clean W(110), reaction MoO2(acac)2 → C10H13MoO6* + H* (by C-H scission; MoO2(acac)2 = bis(acetylacetonato)dioxomolybdenum) at a full inhibitor layer of aniline (bound by aniline → C6H6N* + ½ H2; 2.7 per nm²), 1.48 nm² supercell, gas pressure 10 Pa by transition-state theory on optB88-vdW//r²SCAN+rVV10 (remark: not checked against measurements; with estimated vibrations) → common logarithm of the forward reaction rate coefficient (per second, from the adsorbed state) at 250 °C -7.0
amorphous HfO2 with 6.7 OH per nm², reaction [C4H7O2]* + Hf(NMe2)4 → NMe2* + [C4H7O2]Hf(NMe2)3* (Hf(NMe2)4 = tetrakis(dimethylamido)hafnium) at a full inhibitor layer of butanoic acid (bound by nPrCOOH + OH* → C4H7O2* + H2O; 5.0 per nm²), less one molecule per cell,, 1.19 nm² cell, gas at 10 Pa by transition-state theory on rev-vdW-DF2//r²SCAN+rVV10 (remark: not checked against measurements; a higher saddle may lie on the way; from a constrained structure, not a true saddle; one patch of a glass that a learned potential made; with estimated vibrations) → common logarithm of the forward reaction rate coefficient (per second, from the adsorbed state) at 250 °C -22.9
amorphous SiO₂ surface with an OH density of 4.1 nm⁻², reaction O-H* + HfCl4 → O-HfCl3* + HCl at a full inhibitor layer of benzoic acid (bound by PhCOOH + OH* → C7H5O2* + H2O; 3.4 per nm²), 1.45 nm² supercell, gas pressure 10 Pa by transition-state theory on ωB97M-V//r²SCAN+rVV10 (remark: not checked against measurements; one patch of a glass that a learned potential made; the slab has a lower form; with estimated vibrations) → common logarithm of the forward reaction rate coefficient (per second, from the adsorbed state) at 250 °C -4.9